{"compound": "AlN", "system": "Y(Al)–Vac(N) pair, charge -1, spin 1, about Cs symmetry, nucleus: N with 4 Al at 1.86 to 1.95 Å, 3.65 Å from the atom with the most spin, mean of 2 alike", "method": "DD-PBE0 on HSE06 geometries", "remark": "the ground state is unsure", "isotropic ¹⁴N hyperfine coupling a [MHz]": 12.9, "axial ¹⁴N hyperfine coupling b (A∥ = a + 2b) [MHz]": 1.28, "quadrupole coupling eQVzz/h of ¹⁴N [MHz]": 0.12, "net spin on the atom (in its Voronoi cell) [electrons]": 0.060}
{"compound": "wurtzite GaN", "space_group": "P63mc", "system": "Mo on Ga's site, charge +1, spin 1, about C3v symmetry, nucleus: N with 1 Mo at 1.97 Å and 3 Ga at 1.98 to 1.99 Å, 1.97 Å from the atom with the most spin, mean of 3 alike", "method": "PBEsol on HSE06 geometries", "isotropic ¹⁴N hyperfine coupling a [MHz]": -2.28, "axial ¹⁴N hyperfine coupling b (A∥ = a + 2b) [MHz]": -0.71, "quadrupole coupling eQVzz/h of ¹⁴N [MHz]": -0.55, "net spin on the atom (in its Voronoi cell) [electrons]": 0.066}